Computed values

one hydrogen atom on free-standing single-layer hexagonal BN containing a single boron vacancy, at its landing spot on the sheet by rev-vdW-DF2 on r²SCAN+rVV10 geometries => size of the largest atomic moment that opposes the main one (in its PAW sphere) 0.52 μB, size of the largest atomic moment (in its PAW sphere) 0.52 μB